{"formula": "gaseous TiCl(NMe2)2", "case": "name: chlorobis(dimethylamido)titanium", "xc": "ωB97M-V//ωB97X-D3(BJ)", "remark": "a ground state's spin is unsure", "contribution of titanium 3d atomic orbitals to the molecular orbital holding the excess electron in the relaxed anion [%]": 91, "root-mean-square (RMS) radius of the orbital occupied by the extra electron in the geometry-optimized anion [angstrom]": 1.2}
{"formula": "the aqueous reaction Si(OCH3)(OSiH3)3 + H2O → Si(OH)(OCH3)(OSiH3)2 + SiH3(OH)", "case": "undissociated molecules at 1 mol/L in pure water, no explicit solvent", "xc": "ωB97M-V/C-PCM//B3LYP-D4", "remark": "checked against only a few measurements", "ΔG_rxn at 25 °C [kJ/mol]": 5.8}
{"formula": "isolated system of one neutral hydrogen atom and one neutral gold atom", "case": "lowest electronic state found, head-on collision, by centre-of-mass energy", "xc": "scalar-relativistic r2SCAN", "remark": "not checked against measurements", "distance of closest approach at 1 eV [angstrom]": 1.088, "distance of closest approach at 3 eV [angstrom]": 1.030, "distance of closest approach at 10 eV [angstrom]": 0.906, "distance of closest approach at 30 eV [angstrom]": 0.742, "distance of closest approach at 100 eV [angstrom]": 0.545, "distance of closest approach at 300 eV [angstrom]": 0.3763}
{"formula": "a-Si3N4 with 4.3 NH2/nm² and 4.3 NH/nm²", "case": "tricarbonyl(trimethylenemethane)ruthenium adsorbed on a full inhibitor layer of pivalic acid (bound by tBuCOOH + NH2* → C5H9O2* + NH3; 3.4 per nm²), less one molecule per cell,, 1.16 nm² cell", "xc": "rev-vdW-DF2//r2SCAN+rVV10", "remark": "not checked against measurements; one patch of a glass that a learned potential made; the slab has a lower form", "energy of molecular adsorption, with negative values meaning bound [eV]": -0.63}
{"formula": "Hf0.5Zr0.5O2, polar orthorhombic Pca21 structure, O sublattice 3.12% vacant with no charge compensation", "case": "(001) film at +2% biaxial strain, one quasi-random Hf16Zr16O62 cell, single domain, axis 1 the long one and 3 along the polarization as counted from fluorite", "xc": "r2SCAN", "remark": "not checked against measurements", "elastic modulus C11 [GPa]": 248, "elastic modulus C22 [GPa]": 355, "elastic modulus C33 [GPa]": 323, "elastic modulus C23 [GPa]": 101, "elastic modulus C13 [GPa]": 63, "elastic modulus C12 [GPa]": 76}
{"formula": "Pd2Al3", "sg": "P-3m1", "case": "randomly placed Pd vacancies, 6.0 per 100 lattice sites, or 15% of the Pd sites", "xc": "r2SCAN on PBEsol geometries", "Fermi-level DOS per atom [states/(eV atom)]": 0.25}
{"formula": "diamond cubic elemental silicon", "sg": "Fd-3m", "case": "point defect Pt_Si, charge +1, 1 unpaired electron, no free-carrier scattering, 1e20 defects/cm³", "xc": "r2SCAN + T-matrix and Boltzmann transport", "remark": "this method missed its lab check on dopants that give free carriers; leaves out scattering by the defect's spin or reorientation; rough, as its electronic state depends on the k-points", "mean phonon-defect scattering rate at 1 THz (force-constant perturbation only) [ns⁻¹]": 1.8, "mean phonon-defect scattering rate at 1.5 THz (force-constant perturbation only) [ns⁻¹]": 15, "mean phonon-defect scattering rate at 2 THz (force-constant perturbation only) [ns⁻¹]": 130, "mean phonon-defect scattering rate at 3 THz (force-constant perturbation only) [ns⁻¹]": 170, "mean phonon-defect scattering rate at 4 THz (force-constant perturbation only) [ns⁻¹]": 110, "mean phonon-defect scattering rate at 6 THz (force-constant perturbation only) [ns⁻¹]": 100}
{"formula": "decomposition of surface-bound CH to surface-bound carbon and hydrogen atoms on aluminum/rhodium-terminated RhAl(110)", "xc": "RPBE//rev-vdW-DF2", "remark": "not checked against measurements", "reaction energy with each species adsorbed separately [eV]": 0.75}